{"compound": "cobalt monoaluminide (CoAl)", "space_group": "#221", "system": "C atoms dispersed at random in the lattice interstices, defect-to-lattice-site ratio 2.8:100, initial spin moments aligned parallel", "method": "PBEsol", "average local moment magnitude [Bohr magnetons]": 0.08, "largest absolute magnetic moment on any atom [Bohr magnetons]": 0.69}
{"compound": "dicobalt silicide (Co2Si)", "space_group": "#62", "system": "vacancies created by randomly removing Si atoms, defect concentration 9% on the Si sublattice, 3.1 per 100 sites overall, FM starting configuration", "method": "PBEsol", "remark": "any ferromagnetism of this host is weak, and may not be real", "average local moment magnitude [Bohr magnetons]": 0.31, "largest absolute magnetic moment on any atom [Bohr magnetons]": 1.35}
{"compound": "ScAl", "space_group": "#221", "system": "Sc randomly substituted for Al, defect concentration 12% on the Al sublattice, 6.1 per 100 sites overall, FM starting configuration", "method": "r2SCAN on PBEsol geometries", "remark": "this functional tends to overestimate metals' moments; relaxed without spin", "average local moment magnitude [Bohr magnetons]": 0.06, "largest absolute magnetic moment on any atom [Bohr magnetons]": 0.59}